Simulation summary

| Formula | Case | Method | Remark | Result |
|---|---|---|---|---|
| [VO(SO4)(H2O)4] dissolved in water | octahedral, doublet, ligand bound by 1 sulfuryl O; ligand, in any protonation state: sulfate | ωB97M-V/SMD//B3LYP-D4 with 12 explicit outer waters | - | total intrinsic atomic orbital charge on the outer waters 0.26 e |
| antipolar orthorhombic (Pbca) HfO2 with In on 6.25% of the cation sites and compensating vacancies on 1.56% of the O sites | clamped to the polar phase's (111) plane at 0% biaxial strain, in its own lowest orientation, one quasi-random Hf30In2O63 cell | DFT-PBEsol | not checked against measurements | energy relative to the polar Pca21 film -11.5 meV per formula unit |